First-principles data

Formula  Space group  System  Theory  ΔE_sub [eV]
ZnPd₆Cr  Pmmm, orthorhombic  Au substituting for Zn, 1 out of 4  DFT (r2SCAN)  1.03
AlTiSr₂O₆  Fm3̄m, cubic  Ba substituting for Sr, 1 out of 8  DFT (r2SCAN)  0.58